Task: estimate the rev-vdW-DF2 result for the band of the antisymmetric deformation of CH3 bonded to Si (4 modes per cell) at the reacting site after the step O-H* + SiMe3(NMe2) → O-SiMe2(NMe2)* + CH4 on amorphous SiO2 with 4.1 OH per nm² (1.5 nm² cell) (remark: such values missed their lab check in r2SCAN+rVV10; one small patch, and a learned potential made the glass; the product may have lower forms).
Answer: harmonic vibrational frequency (intensity-weighted average) 1402 1/cm

Q: What does r²SCAN+rVV10 give for the band of the Si-Cl stretch of Cl bonded to Si (2 modes per cell) at the reacting site after the step SiH2Cl2(g) → SiH2Cl* + Cl* (at the two atoms of one dimer (bare Si and bare Sn)) on Si(001)-(2×1) surface terminated with hydrogen except at the reaction site (cell area 2.4 nm²) (remark: the product may have lower forms)?
A: The harmonic vibrational frequency (intensity-weighted average) is 534 1/cm and the harmonic vibrational frequency upon H-to-D isotopic substitution is 522 1/cm.